[r2SCAN+rVV10] BaSr3Ir2 [C2/m]: Fermi-level density of states g(EF) in the presence of SOC = 0.66 per eV per atom
[r2SCAN+rVV10] InHCl₄ [C2/c]: in-plane electron effective mass = 0.74 m_0, m*_DOS (electrons) = 0.81 m_0, effective density of states for electrons at room temperature = 1.8e+19 cm^-3, energy separation to the next conduction band = 0.29 eV, effective mass (holes) = 7.3 m_0, in-plane hole effective mass = 5.2 m_0